## an O vacancy near the interface of Al2O3 on GaN(0001), 1.1 Å into the amorphous Al2O3 from interface 2, the N face, (000-1), of GaN against Al2O3, at a site bonded to 3 Al
TASK results
remark: one site in one model; the glass itself may hold the carrier; the defect moves or rebonds away from this site; the same calculation in HSE06 missed its lab check
(+1/0) charge transition level above the VBM of GaN: 0.64 eV